First-principles data

isolated system of one neutral hydrogen atom and one neutral bromine atom, μ < 0 if Br is δ−, lowest-energy electronic solution found; scalar-relativistic r2SCAN; μ(R = 0.25 Å) -0.22 D; μ(R = 0.3 Å) -0.28 D; μ(R = 0.35 Å) -0.35 D; μ(R = 0.4 Å) -0.44 D; μ(R = 0.45 Å) -0.53 D; μ(R = 0.5 Å) -0.61 D
gaseous InH2Me; PBE0-D3(BJ); dipole moment of the molecule, μ 0.69 D; highest occupied molecular orbital (HOMO) energy -7.57 eV; computed ΔE_HOMO-LUMO 6.02 eV; E_ZPE 121.9 kJ mol⁻¹; absolute entropy at 298 K (standard state) 291 J/(mol K); ω of the strongest IR band (harmonic) 1784 cm-1
isolated system of one neutral rhenium atom and one neutral mercury atom, μ < 0 if Hg is δ−, lowest-energy electronic solution found; scalar-relativistic r2SCAN; μ(R = 1.6 Å) 0.68 D; μ(R = 1.8 Å) -1.77 D; μ(R = 2 Å) -0.62 D; μ(R = 2.2 Å) 0.96 D; μ(R = 2.4 Å) 1.01 D; μ(R = 2.6 Å) 0.96 D
isolated system of one neutral lanthanum atom and one neutral gold atom, μ < 0 if Au is δ−, lowest-energy electronic solution found; scalar-relativistic r2SCAN; μ(R = 0.9 Å) 2.15 D; μ(R = 1 Å) -0.32 D; μ(R = 1.1 Å) -3.33 D; μ(R = 1.2 Å) -5.08 D; μ(R = 1.3 Å) -6.25 D; μ(R = 1.4 Å) -7.01 D
gaseous PtOCl2, name: dichlorooxoplatinum; ωB97M-V without VV10//ωB97X-D3(BJ) (remark: a ground state's spin is unsure); μ_tot 0.19 D
gaseous N2H4; ωB97X-D3(BJ); μ_tot 2.04 D
an isolated pair of neutral Li and W atoms, lowest electronic state found, positive if the W end is positive; scalar-relativistic r2SCAN; μ(R = 0.125 Å) -0.06 D; μ(R = 0.15 Å) -0.07 D; μ(R = 0.2 Å) -0.04 D; μ(R = 0.25 Å) 0.02 D; μ(R = 0.3 Å) 0.10 D; μ(R = 0.35 Å) 0.18 D
gaseous MoHI(CO)5; ωB97X-D3(BJ); μ_tot 2.88 D
gaseous TaC8Cl3H20N2, the monomer of Ta2(NEt2)4Cl6, from the crystal with space group P-1, 2 formula units per primitive cell; rev-vdW-DF2; total dipole moment μ_tot 5.04 D
gaseous BiI3; PBE0-D3(BJ); dipole moment of the molecule, μ 2.49 D; highest occupied molecular orbital (HOMO) energy -7.61 eV; computed ΔE_HOMO-LUMO 4.62 eV; E_ZPE 4.0 kJ mol⁻¹; absolute entropy at 298 K (standard state) 396 J/(mol K); ω of the strongest IR band (harmonic) 170 cm-1
an isolated pair of neutral N and Ca atoms, lowest electronic state found, positive if the Ca end is positive; scalar-relativistic r2SCAN (remark: the basis may hold a barely bound electron too tightly); μ(R = 0.5 Å) -1.31 D
gaseous RuCl4; PBE0-D3(BJ) (remark: a ground state's spin is unsure); magnitude of the electric dipole moment, μ 0.00 D; highest occupied molecular orbital energy -7.86 eV; computed E_LUMO − E_HOMO 3.41 eV; ZPVE 13.1 kJ mol⁻¹; standard molar entropy S°_m(298 K) 363 J/(mol K)
isolated system of one neutral silicon atom and one neutral iridium atom, μ < 0 if Ir is δ−, lowest-energy electronic solution found; scalar-relativistic r2SCAN; μ(R = 0.25 Å) -2.48 D; μ(R = 0.3 Å) -4.00 D; μ(R = 0.35 Å) -3.68 D; μ(R = 0.4 Å) -2.03 D; μ(R = 0.45 Å) -1.27 D; μ(R = 0.5 Å) -0.86 D
gaseous GaOF, name: fluorooxogallium; ωB97M-V without VV10//ωB97X-D3(BJ); μ_tot 2.61 D
isolated system of one neutral tantalum atom and one neutral gold atom, μ < 0 if Au is δ−, lowest-energy electronic solution found; scalar-relativistic r2SCAN; μ(R = 0.45 Å) -2.15 D; μ(R = 0.5 Å) -2.86 D; μ(R = 0.6 Å) -3.47 D; μ(R = 0.7 Å) -4.89 D; μ(R = 0.8 Å) -1.48 D; μ(R = 0.9 Å) -1.23 D
an isolated pair of neutral Mg and Hg atoms, lowest electronic state found, positive if the Hg end is positive; scalar-relativistic r2SCAN; μ(R = 1.2 Å) -0.84 D; μ(R = 1.3 Å) -0.63 D; μ(R = 1.4 Å) -0.51 D; μ(R = 1.5 Å) -0.46 D; μ(R = 1.6 Å) 1.04 D; μ(R = 1.8 Å) 0.96 D